Calculated properties

Calculations on the (110) surface plane of FeVTa2 (P4/mmm, tetragonal) (4.3 Å thick film) with MGGAC yield a net magnetization of 0.7 μB per atom.
With LDA, we obtain for the (001) surface plane of CoFe2 (Fmmm, orthorhombic) (5.9 Å thick film) a net magnetization of 2.4 μB per atom.
Calculations on Co3IrAl3Ga (Pmmm) with r2SCAN yield a net magnetization of 0.1 μB per atom.
With PBEsol, we obtain for a thin film exposing the (100) face of Ni7Pd5 (~12 Å slab cut parallel to {10-12} of the hexagonal parent structure, with Pt occupying the outermost Pd sites) a net magnetization of 0.6 μB per atom.
Calculations on a thin film exposing the (110) face of PtGdSi (t ≈ 7 Å, outermost Pt atoms replaced with Pd) with PBEsol yield a net magnetization of 2.4 μB per atom.
Calculations on Fe2EuSi2 (I4/mmm, tetragonal) with PBEsol (remark: doubtful) yield a net magnetization of 1.2 μB per atom.
Calculations on the (110) surface of MgNbCo2 (Fm-3m) (8.4 Å film) with HSE06 yield a net magnetization of 0.4 μB per atom.
With PBEsol, we obtain for the (100) surface plane of Ni2PtFe3 (Pmma, orthorhombic) (3.6 Å thick film) a net magnetization of 1.8 μB per atom.
With HISS, we obtain for the (11-20) surface of corundum-type V2O3 (R-3c) (9.5 Å film) a net magnetization of 0.8 μB per atom.
With TASK, we obtain for GaMnLa3S7 (P63, hexagonal) (remark: not the ground state) a net magnetization of 0.4 μB per atom.
With HSE06, we obtain for the (001) surface plane of TbB12 (Fm-3m, cubic) (7.4 Å thick film) a net magnetization of 0.5 μB per atom.
Calculations on a 2D sheet of TiCl3 (C2/c, monoclinic) (2 ML) with r2SCAN+D3(BJ) yield a net magnetization of 0.2 μB per atom.